Computed values

formula, symmetry, theory, formation energy [eV/atom]
LiLaGeP2, Pmmm, PET-OMat-S (machine-learned potential), -0.75
MoCo4Ni3, P-4m2, PBE, 0.01